DFT results

| Formula | Case | Method | Remark | Result |
|---|---|---|---|---|
| interstitial oxygen near the interface between amorphous SiO2 and the underlying amorphous InGaZnO4 | 2.9 Å into the amorphous InGaZnO4 from interface 2, bonded to 2 O + 1 Zn at charge +2, bonded to 1 In + 1 Si + 2 Zn at charge -2 | TASK | one site in one model; includes a wider rearrangement of the stack; not converged with the cell's size; an unsure charge correction; its depth differs with its charge; the same calculation in HSE06 missed its lab check | effective correlation energy U (negative for negative-U behavior), charge state -1 -0.47 eV |
| N on O's site in amorphous In-Zn oxide (In:Zn = 1:5) | at an O site originally bonded to Zn at 1.98 Å, Zn at 2.01 Å, In at 2.16 Å, In at 2.23 Å | DFT (r2SCAN) | a learned potential made the glass; not checked against measurements, and a related check on crystals missed; a single hole may be bound too weakly; one site in one model | correlation energy U 0.37 eV |
| substitutional N at the O site in a-InGaZnO with In:Ga:Zn = 2:2:1 | O site with Ga–O = 1.89 Å and In–O = 2.08, 2.09 Å before defect formation | hybrid DFT (HSE06) | a learned potential made the glass; not checked against measurements, and a related check on crystals missed; a single hole may be bound too weakly; one site in one model | correlation energy U -1.14 eV |
| interstitial O in amorphous InGaZnO4 | at a site where it rests at charge 0 as a peroxide ion, with O bonded to Ga at 1.88 Å, Zn at 1.98 Å, and O bonded to Zn at 2.02 Å, In at 2.45 Å | hybrid DFT (HSE06) | a learned potential made the glass; not checked against measurements, and a related check on crystals missed; a single hole may be bound too weakly; one site in one model; includes a lasting rearrangement of the glass | correlation energy U -0.66 eV |
| interstitial O2 molecule in a-GaZnO with Ga:Zn = 1:5 | site by a void, relaxed structure for q = 0: triplet O2, r(O–Zn) = 2.46 Å at one end, no O–metal bond at the other | hybrid DFT (HSE06) | a learned potential made the glass; not checked against measurements, and a related check on crystals missed; one site in one model; includes a lasting rearrangement of the glass | correlation energy U 0.57 eV |
| N on O's site in amorphous In-Zn oxide (In:Zn = 2:1) | mean over 4 sites with 4 In around the replaced O | hybrid DFT (HSE06) | a learned potential made the glass; not checked against measurements, and a related check on crystals missed; a single hole may be bound too weakly | correlation energy U -0.52 eV |
| molecular O2 at an interstitial site in a-In2O3 | at a site beside a void where it rests at charge 0 as a triplet O2 molecule, with O bonded to In at 2.62 Å, In at 2.64 Å, and O bonded to no metal | HSE06 (relaxed in HSE06) | a learned potential made the glass; not checked against measurements, and a related check on crystals missed; one site in one model | correlation energy U 0.41 eV |
| N on O's site in amorphous In-Ga-Zn oxide (In:Ga:Zn = 2:1:1) | at an O site originally bonded to Ga at 1.84 Å, Zn at 1.86 Å, In at 2.14 Å | hybrid DFT (HSE06) | a learned potential made the glass; not checked against measurements, and a related check on crystals missed; a single hole may be bound too weakly; one site in one model; includes a lasting rearrangement of the glass | correlation energy U -0.80 eV |
| interstitial O2 molecule in a-InGaO with In:Ga = 1:1 | at a void-edge site hosting molecular O2 (S = 1) at q = 0, neither O coordinated to a metal | DD-PBE0 | a learned potential made the glass; not checked against measurements, and a related check on crystals missed; one site in one model | correlation energy U -0.17 eV |
| interstitial H near the interface of pseudomorphic Si0.75Ge0.25 on Si(001) | 1.3-Å depth in Si0.75Ge0.25 relative to interface 1, 2 Si first neighbours at q = +1 versus 1 at q = -1 | TASK | one site in one model; its depth differs with its charge; the same calculation in HSE06 missed its lab check | effective correlation energy U (negative for negative-U behavior), charge state 0 -0.22 eV |
| interstitial H near the interface of nitrided SiO2 on 4H-SiC(11-20) | host a-SiO2, depth from interface 2: 3.8 Å, bonded neighbors: 1 N at q = +1, 1 Si at q = -1 | hybrid DFT (HSE06) | one site in one model; its depth differs with its charge; this method missed its lab check | effective correlation energy U (negative for negative-U behavior), charge state 0 -2.83 eV |
| extra hydrogen atom in an interstitial position near the boundary between HfO2/SiO2 and the (001) face of Si0.75Ge0.25 strained to match silicon | 0.7 Å into the amorphous SiO2 from interface 4, the lower (001) face of Si0.75Ge0.25 against SiO2, bonded to 1 O at charge +1, bonded to 1 Si at charge -1 | HISS | one site in one model; the defect moves or rebonds away from this site; not converged with the cell's size; its depth differs with its charge; the same calculation in HSE06 missed its lab check | effective correlation energy U (negative for negative-U behavior), charge state 0 -2.20 eV |